{"compound": "adsorbate layer of CHC on Al₃Ti(110) with Al termination", "system": "slab area 1.4 × 10⁻¹⁴ cm² per cell", "method": "optB88-vdW//rev-vdW-DF2", "remark": "not checked against measurements; the surface itself rearranges; at best metastable in rev-vdW-DF2; may be far too high, as forms that rebuild the surface were set aside", "average formation energy per adsorbate at a coverage of 12.9 nm⁻², relative to gas-phase CH₄ and H₂ [eV]": 3.40}
{"compound": "adlayer of acac on Si-terminated MnP-type RhSi(011) (axes b < a < c)", "system": "1.58 nm² cell, acac: acetylacetonate", "method": "rev-vdW-DF2", "remark": "not checked against measurements", "average formation energy per adsorbate at a coverage of 0.6 nm⁻², relative to gas-phase CH₄, H₂O and H₂ [eV]": 3.70, "average formation energy per adsorbate at a coverage of 1.3 nm⁻², relative to gas-phase CH₄, H₂O and H₂ [eV]": 3.69, "average formation energy per adsorbate at a coverage of 1.9 nm⁻², relative to gas-phase CH₄, H₂O and H₂ [eV]": 3.71, "average formation energy per adsorbate at a coverage of 2.5 nm⁻², relative to gas-phase CH₄, H₂O and H₂ [eV]": 3.69, "average formation energy per adsorbate at a coverage of 3.2 nm⁻², relative to gas-phase CH₄, H₂O and H₂ [eV]": 3.99}
{"compound": "OH(ads) on CoAl(110), mixed Al–Co termination", "system": "slab area 0.91 × 10⁻¹⁴ cm² per cell", "method": "r2SCAN+rVV10//rev-vdW-DF2", "remark": "not checked against measurements; the surface itself rearranges; at best metastable in rev-vdW-DF2; the energy of spin polarization is rev-vdW-DF2's; the slab's lower magnetic state isn't used", "average formation energy per adsorbate at a coverage of 15.4 nm⁻², relative to gas-phase H₂O and H₂ [eV]": -0.87}
{"compound": "an adlayer of atomic C on Al-terminated θ-CuAl2(001)", "system": "1.46 nm² cell", "method": "optB88-vdW//rev-vdW-DF2", "remark": "not checked against measurements; the surface itself rearranges; lies above a mixture of thinner and denser layers in rev-vdW-DF2", "average formation energy per adsorbate at a coverage of 5.5 nm⁻², relative to gas-phase CH₄ and H₂ [eV]": 1.78}
{"compound": "an adlayer of SiH3 on Ru(0001)", "system": "1.02 nm² cell", "method": "rev-vdW-DF2", "remark": "at best metastable in rev-vdW-DF2", "average formation energy per adsorbate at a coverage of 2.0 nm⁻², relative to gas-phase SiH₄ and H₂ [eV]": -2.59, "average formation energy per adsorbate at a coverage of 2.9 nm⁻², relative to gas-phase SiH₄ and H₂ [eV]": -2.50, "average formation energy per adsorbate at a coverage of 3.9 nm⁻², relative to gas-phase SiH₄ and H₂ [eV]": -2.47, "average formation energy per adsorbate at a coverage of 4.9 nm⁻², relative to gas-phase SiH₄ and H₂ [eV]": -2.40}
{"compound": "N(CH₃)₂ adsorbate layer on the Al-terminated (110) surface of γ-TiAl", "system": "slab area 1.37 × 10⁻¹⁴ cm² per cell", "method": "RPBE//rev-vdW-DF2", "remark": "not checked against measurements; the surface itself rearranges; at best metastable in rev-vdW-DF2; may be far too high, as forms that rebuild the surface were set aside", "average formation energy per adsorbate at a coverage of 7.3 nm⁻², relative to gas-phase CH₄, NH₃ and H₂ [eV]": 3.54}
{"compound": "CH₃C-covered Si-terminated IrSi(011) (cell axes b < a < c)", "system": "slab area 1.57 × 10⁻¹⁴ cm² per cell", "method": "RPBE//rev-vdW-DF2", "remark": "not checked against measurements; the surface itself rearranges; lies above a mixture of thinner and denser layers in rev-vdW-DF2", "average formation energy per adsorbate at a coverage of 8.3 nm⁻², relative to gas-phase CH₄ and H₂ [eV]": 3.28}
{"compound": "adsorbate layer of OH on Al₃Ta(110) with Al termination", "system": "slab area 1.4 × 10⁻¹⁴ cm² per cell", "method": "optB88-vdW//rev-vdW-DF2", "remark": "not checked against measurements; the surface itself rearranges; at best metastable in rev-vdW-DF2", "average formation energy per adsorbate at a coverage of 20.1 nm⁻², relative to gas-phase H₂O and H₂ [eV]": -1.25}
{"compound": "atomic Cl adlayer on Co/Si-terminated CoSi₂(110)", "system": "slab area 1.21 × 10⁻¹⁴ cm² per cell", "method": "RPBE//rev-vdW-DF2", "remark": "not checked against measurements", "average formation energy per adsorbate at a coverage of 10.7 nm⁻², relative to gas-phase Cl₂ [eV]": -1.17, "average formation energy per adsorbate at a coverage of 13.2 nm⁻², relative to gas-phase Cl₂ [eV]": -0.69}
{"compound": "an adlayer of CN on Co/Si-terminated CoSi(100)", "system": "1.17 nm² cell", "method": "optB88-vdW//rev-vdW-DF2", "remark": "not checked against measurements; the surface itself rearranges; at best metastable in rev-vdW-DF2; lies above a mixture of thinner and denser layers in rev-vdW-DF2", "average formation energy per adsorbate at a coverage of 10.2 nm⁻², relative to gas-phase CH₄, NH₃ and H₂ [eV]": 2.74}
{"compound": "an adlayer of NH2 on Al/Ni-terminated NiAl(110)", "system": "0.94 nm² cell", "method": "rev-vdW-DF2", "remark": "not checked against measurements; the surface itself rearranges", "average formation energy per adsorbate at a coverage of 10.7 nm⁻², relative to gas-phase NH₃ and H₂ [eV]": -0.31, "average formation energy per adsorbate at a coverage of 12.8 nm⁻², relative to gas-phase NH₃ and H₂ [eV]": -0.19}
{"compound": "atomic O adlayer on Si-terminated hexagonal MoSi₂(101̄1)", "system": "slab area 1.07 × 10⁻¹⁴ cm² per cell", "method": "RPBE//rev-vdW-DF2", "remark": "not checked against measurements; the surface itself rearranges; at best metastable in rev-vdW-DF2; lies above a mixture of thinner and denser layers in rev-vdW-DF2; may be far too high, as forms that rebuild the surface were set aside", "average formation energy per adsorbate at a coverage of 16.9 nm⁻², relative to gas-phase O₂ [eV]": -3.04}
{"compound": "layer of adsorbed C5H7O2 on a Rh(211) slab", "system": "1.78 nm² cell, acac: acetylacetonate", "method": "r2SCAN+rVV10//rev-vdW-DF2", "remark": "not checked against measurements; a forced packing, past saturation; the slab's lower magnetic state isn't used", "average formation energy per adsorbate at a coverage of 4.5 nm⁻², relative to gas-phase CH₄, H₂O and H₂ [eV]": 5.36}
{"compound": "adsorbate layer of SiF on Mo₅Si₃(110) with Si termination", "system": "slab area 1.01 × 10⁻¹⁴ cm² per cell", "method": "RPBE//rev-vdW-DF2", "remark": "not checked against measurements; lies above a mixture of thinner and denser layers in rev-vdW-DF2", "average formation energy per adsorbate at a coverage of 6.0 nm⁻², relative to gas-phase HF, SiH₄ and H₂ [eV]": -1.05}
{"compound": "tungsten (110) substrate carrying an adsorbed layer of atomic nitrogen", "system": "slab area 1.14 × 10⁻¹⁴ cm² per cell", "method": "optB88-vdW//rev-vdW-DF2", "average formation energy per adsorbate at a coverage of 14.1 nm⁻², relative to gas-phase N₂ [eV]": -1.31}
{"compound": "an adlayer of atomic C on Si-terminated NiSi2(111)", "system": "1.15 nm² cell", "method": "rev-vdW-DF2", "remark": "not checked against measurements; the surface itself rearranges; lies above a mixture of thinner and denser layers in rev-vdW-DF2; may be far too high, as forms that rebuild the surface were set aside", "average formation energy per adsorbate at a coverage of 5.2 nm⁻², relative to gas-phase CH₄ and H₂ [eV]": 2.69}
{"compound": "adsorbate layer of CH₃C on NbSi₂(101̄2) with Si termination", "system": "slab area 1.53 × 10⁻¹⁴ cm² per cell", "method": "r2SCAN+rVV10//rev-vdW-DF2", "remark": "not checked against measurements; the surface itself rearranges; lies above a mixture of thinner and denser layers in rev-vdW-DF2", "average formation energy per adsorbate at a coverage of 5.2 nm⁻², relative to gas-phase CH₄ and H₂ [eV]": 1.93, "average formation energy per adsorbate at a coverage of 9.1 nm⁻², relative to gas-phase CH₄ and H₂ [eV]": 2.35}
{"compound": "an adlayer of atomic Cl on Hf/N-terminated HfN(100)", "system": "1.03 nm² cell", "method": "rev-vdW-DF2", "remark": "not checked against measurements; the program warned about an electronic state", "average formation energy per adsorbate at a coverage of 1.0 nm⁻², relative to gas-phase Cl₂ [eV]": -3.34, "average formation energy per adsorbate at a coverage of 1.9 nm⁻², relative to gas-phase Cl₂ [eV]": -3.30, "average formation energy per adsorbate at a coverage of 3.9 nm⁻², relative to gas-phase Cl₂ [eV]": -3.22, "average formation energy per adsorbate at a coverage of 4.9 nm⁻², relative to gas-phase Cl₂ [eV]": -3.19, "average formation energy per adsorbate at a coverage of 6.8 nm⁻², relative to gas-phase Cl₂ [eV]": -3.02, "average formation energy per adsorbate at a coverage of 7.8 nm⁻², relative to gas-phase Cl₂ [eV]": -2.99}
{"compound": "atomic F overlayer on the Si-terminated (112) plane of WSi₂ with tetragonal crystal structure", "system": "slab area 1.24 × 10⁻¹⁴ cm² per cell", "method": "rev-vdW-DF2", "remark": "not checked against measurements", "average formation energy per adsorbate at a coverage of 0.8 nm⁻², relative to gas-phase F₂ [eV]": -4.48, "average formation energy per adsorbate at a coverage of 2.4 nm⁻², relative to gas-phase F₂ [eV]": -4.44, "average formation energy per adsorbate at a coverage of 4.8 nm⁻², relative to gas-phase F₂ [eV]": -4.37}
{"compound": "atomic titanium adsorbed as a layer on Si-terminated C54-TiSi₂(111)", "system": "slab area 1.36 × 10⁻¹⁴ cm² per cell", "method": "RPBE//rev-vdW-DF2", "remark": "not checked against measurements; the surface itself rearranges; at best metastable in rev-vdW-DF2; the program warned about an electronic state; may be far too high, as forms that rebuild the surface were set aside", "average formation energy per adsorbate with respect to solid Ti, 7.3 adsorbates/nm² [eV]": -0.13, "average formation energy per adsorbate with respect to solid Ti, 22.0 adsorbates/nm² [eV]": 0.25}
{"compound": "layer of CH₂CHCH₂ adsorbed on the nickel/silicon-terminated (010) face of NiSi (indexed with b < a < c)", "system": "slab area 1.16 × 10⁻¹⁴ cm² per cell", "method": "r2SCAN+rVV10//rev-vdW-DF2", "remark": "not checked against measurements; lies above a mixture of thinner and denser layers in rev-vdW-DF2", "average formation energy per adsorbate at a coverage of 6.1 nm⁻², relative to gas-phase CH₄ and H₂ [eV]": 2.89}
{"compound": "an adlayer of tmm on Ru/Si-terminated CsCl-type RuSi(110)", "system": "0.97 nm² cell, tmm: trimethylenemethane", "method": "r2SCAN+rVV10//rev-vdW-DF2", "remark": "not checked against measurements", "average formation energy per adsorbate at a coverage of 1.0 nm⁻², relative to gas-phase CH₄ and H₂ [eV]": 3.92, "average formation energy per adsorbate at a coverage of 2.1 nm⁻², relative to gas-phase CH₄ and H₂ [eV]": 3.94, "average formation energy per adsorbate at a coverage of 3.1 nm⁻², relative to gas-phase CH₄ and H₂ [eV]": 4.12, "average formation energy per adsorbate at a coverage of 4.1 nm⁻², relative to gas-phase CH₄ and H₂ [eV]": 4.67, "average formation energy per adsorbate at a coverage of 5.1 nm⁻², relative to gas-phase CH₄ and H₂ [eV]": 5.20}
{"compound": "an adlayer of atomic I on Si-terminated PtSi(011) (axes b < a < c)", "system": "1.58 nm² cell", "method": "r2SCAN+rVV10//rev-vdW-DF2", "remark": "not checked against measurements; at best metastable in rev-vdW-DF2; lies above a mixture of thinner and denser layers in rev-vdW-DF2", "average formation energy per adsorbate at a coverage of 8.2 nm⁻², relative to gas-phase I2 [eV]": -1.15}
{"compound": "overlayer of NH on the N-terminated (101̄1) surface of ε-TaN", "system": "slab area 1.12 × 10⁻¹⁴ cm² per cell", "method": "rev-vdW-DF2", "remark": "not checked against measurements; the surface itself rearranges; a forced packing, past saturation; lies above a mixture of thinner and denser layers in rev-vdW-DF2", "average formation energy per adsorbate at a coverage of 14.3 nm⁻², relative to gas-phase NH₃ and H₂ [eV]": 0.36}
{"compound": "adsorbate layer of CN on TaSi₂(101̄2) with Si termination", "system": "slab area 1.53 × 10⁻¹⁴ cm² per cell", "method": "RPBE//rev-vdW-DF2", "remark": "not checked against measurements; the surface itself rearranges", "average formation energy per adsorbate at a coverage of 5.2 nm⁻², relative to gas-phase CH₄, NH₃ and H₂ [eV]": 2.71}
{"compound": "overlayer of C atoms on β-Mo₂N(001) (mixed Mo/N termination)", "system": "slab area 1.08 × 10⁻¹⁴ cm² per cell", "method": "rev-vdW-DF2", "remark": "not checked against measurements; the surface itself rearranges; may be far too high, as forms that rebuild the surface were set aside", "average formation energy per adsorbate at a coverage of 8.3 nm⁻², relative to gas-phase CH₄ and H₂ [eV]": 1.23, "average formation energy per adsorbate at a coverage of 9.3 nm⁻², relative to gas-phase CH₄ and H₂ [eV]": 1.33, "average formation energy per adsorbate at a coverage of 11.1 nm⁻², relative to gas-phase CH₄ and H₂ [eV]": 1.76}
{"compound": "Ni(111) surface with an ethylcyclopentadienyl adlayer", "system": "slab area 1.32 × 10⁻¹⁴ cm² per cell", "method": "r2SCAN+rVV10//rev-vdW-DF2", "remark": "not checked against measurements; its magnetic state may differ from rev-vdW-DF2's", "average formation energy per adsorbate at a coverage of 1.5 nm⁻², relative to gas-phase CH₄ and H₂ [eV]": 6.00, "average formation energy per adsorbate at a coverage of 2.3 nm⁻², relative to gas-phase CH₄ and H₂ [eV]": 6.06, "average formation energy per adsorbate at a coverage of 3.0 nm⁻², relative to gas-phase CH₄ and H₂ [eV]": 6.25}
{"compound": "an adlayer of CH on Co(0001)", "system": "0.85 nm² cell", "method": "RPBE//rev-vdW-DF2", "remark": "not checked against measurements; the program warned about an electronic state", "average formation energy per adsorbate at a coverage of 9.4 nm⁻², relative to gas-phase CH₄ and H₂ [eV]": 1.49, "average formation energy per adsorbate at a coverage of 11.8 nm⁻², relative to gas-phase CH₄ and H₂ [eV]": 1.62}
{"compound": "N(CH₃)₂(ads) on Ti₅Si₃(0001), mixed Si–Ti termination", "system": "slab area 1.44 × 10⁻¹⁴ cm² per cell", "method": "rev-vdW-DF2", "remark": "not checked against measurements; the surface itself rearranges", "average formation energy per adsorbate at a coverage of 4.9 nm⁻², relative to gas-phase CH₄, NH₃ and H₂ [eV]": 0.92}
{"compound": "an adlayer of atomic Al on Pt(111)", "system": "1.29 nm² cell", "method": "RPBE//rev-vdW-DF2", "remark": "not checked against measurements", "average formation energy per adsorbate with respect to solid Al, 0.8 adsorbates/nm² [eV]": -1.25, "average formation energy per adsorbate with respect to solid Al, 2.3 adsorbates/nm² [eV]": -1.17, "average formation energy per adsorbate with respect to solid Al, 4.7 adsorbates/nm² [eV]": -1.23, "average formation energy per adsorbate with respect to solid Al, 7.0 adsorbates/nm² [eV]": -1.06, "average formation energy per adsorbate with respect to solid Al, 9.3 adsorbates/nm² [eV]": -1.02, "average formation energy per adsorbate with respect to solid Al, 11.7 adsorbates/nm² [eV]": -0.96}
{"compound": "adsorbate layer of CH₃O on Mo₃Si(110) with Si termination", "system": "slab area 1.35 × 10⁻¹⁴ cm² per cell", "method": "r2SCAN+rVV10//rev-vdW-DF2", "remark": "not checked against measurements", "average formation energy per adsorbate at a coverage of 0.7 nm⁻², relative to gas-phase CH₄, H₂O and H₂ [eV]": 0.29, "average formation energy per adsorbate at a coverage of 3.0 nm⁻², relative to gas-phase CH₄, H₂O and H₂ [eV]": 0.29, "average formation energy per adsorbate at a coverage of 5.9 nm⁻², relative to gas-phase CH₄, H₂O and H₂ [eV]": 0.26, "average formation energy per adsorbate at a coverage of 7.4 nm⁻², relative to gas-phase CH₄, H₂O and H₂ [eV]": 0.28, "average formation energy per adsorbate at a coverage of 8.9 nm⁻², relative to gas-phase CH₄, H₂O and H₂ [eV]": 0.38, "average formation energy per adsorbate at a coverage of 9.6 nm⁻², relative to gas-phase CH₄, H₂O and H₂ [eV]": 0.48}
{"compound": "an adlayer of Cp on Sc/Si-terminated ScSi(010) (axes c < a < b)", "system": "1.6 nm² cell", "method": "rev-vdW-DF2", "remark": "not checked against measurements", "average formation energy per adsorbate at a coverage of 0.6 nm⁻², relative to gas-phase CH₄ and H₂ [eV]": 3.98, "average formation energy per adsorbate at a coverage of 1.9 nm⁻², relative to gas-phase CH₄ and H₂ [eV]": 4.00, "average formation energy per adsorbate at a coverage of 2.5 nm⁻², relative to gas-phase CH₄ and H₂ [eV]": 4.02, "average formation energy per adsorbate at a coverage of 3.1 nm⁻², relative to gas-phase CH₄ and H₂ [eV]": 4.18, "average formation energy per adsorbate at a coverage of 3.8 nm⁻², relative to gas-phase CH₄ and H₂ [eV]": 4.42, "average formation energy per adsorbate at a coverage of 4.4 nm⁻², relative to gas-phase CH₄ and H₂ [eV]": 4.55}